First-principles data

Calculations on an O atom (bonded to 1 In and 2 Ga; 2.97 Å from the defect) at an O vacancy holding one H (charge -1; as H on metal; the missing O was bonded to 1 Ga and 2 Zn; nearest metals Ga at 1.8 Å, Zn at 2.1 Å, Zn at 2.6 Å, In at 2.9 Å and Ga at 3.1 Å) in a-InGaZnO₄ at a low density of 5.53 g/cm³ with HSE06 on r2SCAN geometries (remark: such values missed their lab check; a learned potential made the glass; the structure isn't a minimum in HSE06; it may ionize in a larger cell; metals trap two of the electrons, and in HSE06 such forms are almost never as stable as charge +1; includes a lasting rearrangement of the glass) yield a NQCC C_Q for ¹⁷O of 6.19 MHz. With DD-r2SCAN, we obtain for the (B_Si–B_Si) defect complex in quartz (silicon dioxide) (space group P3₂21, no. 154) (most stable configuration of each charge state) (remark: not checked against measurements) a defect relaxation volume in charge state -1 at E_F = E_VBM of -26.2 Å³ and a charge-state -1 relaxation volume, Fermi level pinned to the conduction band edge of -46.9 Å³.